## the reaction SiH2I2* → SiHI2* + H* on Si-terminated PtSi(011) (axes b < a < c) precovered with 5.1 F per nm², 1.58 nm² cell
rev-vdW-DF2 results
remark: this method missed its lab check on clean surfaces' barriers; it binds differently on the clean surface
energy of the transition state less that on the clean surface, both relative to the gas: 0.25 eV

## I loss from SiI<sub>3</sub>N(C(CH<sub>3</sub>)(NCH(CH<sub>3</sub>)<sub>2</sub>))(CH(CH<sub>3</sub>)<sub>2</sub>)* to give SiI<sub>2</sub>N(C(CH<sub>3</sub>)(NCH(CH<sub>3</sub>)<sub>2</sub>))(CH(CH<sub>3</sub>)<sub>2</sub>)* + I* on CoSi<sub>2</sub>(110) (Co/Si-terminated)
harmonic transition-state theory on RPBE//rev-vdW-DF2 results
remark: a lower, chelated state may have been missed; further bonds break past the saddle; the reactant is unbound in this method, so this means little
log10 of the forward rate constant in s⁻¹ (200 °C): 10.1
log10 of the forward rate constant in s⁻¹ (300 °C): 10.6
log10 of the forward rate constant in s⁻¹ (400 °C): 11.1

## HZO (Pc), vacancy-La pair (V<sub>O</sub>–La<sub>Hf</sub>), polar orthorhombic phase, Hf and Zr in alternate (001) planes, charge +2, spin 1/2, on the O site with 2 Hf and 1 Zr at a mean 2.11 Å, about C1 symmetry, nucleus: La with 8 O at 2.28 to 3.24 Å, part of the defect, 4.7 Å from the atom with the most spin
hybrid DFT (HSE06) results
remark: the defect's images may have set the spin's place
net spin on the atom (in its Voronoi cell): 0.010 electrons
net s spin on the atom (in its PAW sphere): 0.001 electrons
net p spin on the atom (in its PAW sphere): 0.007 electrons
net f spin on the atom (in its PAW sphere): 0.002 electrons

## W-for-Al substitution at the coincidence-site-lattice interface of NiAl(110) with O-terminated α-quartz SiO<sub>2</sub>(0001), most stable site, one solute atom per 1.74 nm², matched at 15:8 surface cells, rotated by 30°, SiO2 strained by 2.9% and 0.8%
DFT (r2SCAN) results
remark: an idealized interface, with no sites tried inside the SiO2; the partner has distorted
shortest W-Ni distance from the solute: 2.38 Å
shortest W-Al distance from the solute: 2.94 Å
Bader charge of the W solute: 0.70 e
Hirshfeld magnetic moment of the W solute: 0.00 μB
Voronoi volume of the W solute: 11.9 Å³

## amorphous In-Ga-Zn-O (In:Ga:Zn = 1:3:6), Ga atom (neighbours O at 1.83, 1.86 and 1.92 Å; H at 1.59 Å; nearest metal Zn at 3.02 Å; 1.59 Å from the defect) at an O vacancy holding one H (charge 0; as H on metal; the missing O was bonded to 2 Ga and 2 Zn; nearest metals Ga at 1.8 Å, Ga at 2.1 Å, Zn at 2.5 Å, Zn at 2.9 Å and Zn at 2.9 Å)
DFT (r2SCAN) results
remark: a learned potential made the glass; this form is never the stable one in HSE06
net s spin on the atom (in its PAW sphere): 0.011 electrons
net p spin on the atom (in its PAW sphere): 0.015 electrons
net d spin on the atom (in its PAW sphere): 0.001 electrons

## polar orthorhombic (Pca21) HfO2 with Sc on 12.5% of the cation sites and W on 6.25% of the cation sites, stress-free, one quasi-random Hf26Sc4W2O64 cell, single domain, axis 1 the long one and 3 along the polarization as counted from fluorite
r²SCAN+rVV10 results
remark: not checked against measurements
elastic constant C11: 350 GPa
elastic constant C22: 386 GPa
elastic constant C33: 387 GPa
elastic constant C23: 122 GPa
elastic constant C13: 96 GPa
elastic constant C12: 128 GPa

## hydroxylated m-ZrO<sub>2</sub>(001) at a bridging OH coverage of 7.5 nm⁻², C atom (in C9H24N3Zr; bonded to 2 H, N and C; one of 3 alike) of the adsorbed product of the step O-H* + Zr(NEtMe)4 → O-Zr(NEtMe)3* + HNEtMe, coverage 0.93 per nm²
r²SCAN ΔSCF on r²SCAN+rVV10 geometries results
remark: not checked against measurements; the product may have lower forms
core-level C 1s binding-energy shift (relative to C bonded to 2 H, N and C in gaseous Zr(NEtMe)4): -0.33 eV
initial-state part of the C 1s shift (relative to C bonded to 2 H, N and C in gaseous Zr(NEtMe)4): 0.72 eV
final-state (screening) part of the C 1s shift (relative to C bonded to 2 H, N and C in gaseous Zr(NEtMe)4): -1.05 eV

## zinc-blende GaAs (F-43m), Te on As's site next to a vacancy of Ga, charge 0, spin 1, about C3v symmetry, nucleus: Ga with 4 As at 2.45 to 2.48 Å, 2.46 Å from the atom with the most spin, mean of 6 alike
PBEsol on HSE06 geometries results
remark: the ground state is unsure; probably depends on the cell's size; the isotropic part lacks core polarization
isotropic ⁶⁹Ga hyperfine coupling a: 0.17 MHz
axial ⁶⁹Ga hyperfine coupling b (A∥ = a + 2b): 3.21 MHz

## platinum dialuminide (Fm-3m), vacancy-mediated K diffusion, on Al's site, paired with a vacancy of Al
RPBE on r²SCAN geometries results
remark: not checked against measurements; the host rearranges differently round the pair and the lone vacancy
solute-vacancy binding energy (positive if they attract): 1.43 eV

## amorphous indium-zinc oxide (1:1 In:Zn), O atom (bonded to 3 In and 1 Zn; 3.87 Å from the defect) at an O vacancy (charge 0; the missing O was bonded to 1 In and 2 Zn; nearest metals Zn at 1.4 Å, Zn at 1.7 Å, In at 1.9 Å, Zn at 3.4 Å and Zn at 3.5 Å)
DFT (r2SCAN) results
remark: not checked against measurements; a learned potential made the glass; with the core hole its sign may differ
initial-state O 1s binding-energy shift (relative to its element's mean in the defect-free film): -0.09 eV
initial-state O 1s binding-energy shift (relative to the same atom without the defect): -0.01 eV

## fourth transition state in the aqueous cleavage of the Si-N bond of Si(NH2)3-NH2 (a cluster model of silicon nitride) by acid hydrolysis with H3O⁺, 4 further explicit waters, etchant at 1 mol/L, associative path; at this point: Si-N breaks
B3LYP-D4/C-PCM results
Si-N distance (bond to the leaving group): 2.838 Å
magnitude of the imaginary frequency: 80 cm-1

## P solute at the fcc Ir Σ7 (321)[-111] STGB, substituting for Ir, 1.21 solute atoms per nm²
LAK + Landauer transport results
remark: the same calculation in r2SCAN missed its lab check on pure metals' clean boundaries; may not be converged
specific resistance added to the clean boundary's: 0.010 fΩ m²
specific resistance: 0.826 fΩ m²
mean electron reflection probability: 62.0 %
Landauer conductance per area: 0.7497 ×10¹⁵ S/m²